First-principles data

Ba2Sr3In4 in P-3m1 by DFT (r2SCAN) → product of resistivity and electron mean free path along the least favourable axis 43.1 ×10⁻¹⁶ Ω m²
rhombohedral AgF3Ni in R-3c by r2SCAN+U → ρ_calc 6.10 g/cm^3
YAgTeS in P21 by r2SCAN+rVV10 → shortest Ag–S bond length 2.65 Å, shortest Y–S bond length 2.73 Å, shortest Ag–Te bond length 2.78 Å
tetragonal GaHf2Nb in P4/mmm by DFT (r2SCAN) → N(E_F) 0.94 per eV per atom
Tl2HgPaI6 in R3 by r2SCAN+rVV10 → calculated energy gap 1.12 eV
monoclinic As3Ca2Cd2 in C2/m by r2SCAN + spin-orbit coupling → SOC-induced valence-band spin splitting 0.00 meV, valence-band spin-splitting coefficient α 0.00 eV Å, spin splitting of the conduction band 0.00 meV, spin-splitting coefficient α for conduction electrons 0.00 eV Å
Sc3MgAl in Cmcm by DFT (r2SCAN) → magnetization 0.10 T, spin polarisation P(E_F) -1 %
tetragonal CuFe2InSe4 in I-42m by DFT (r2SCAN) → CBM effective mass 0.80 m0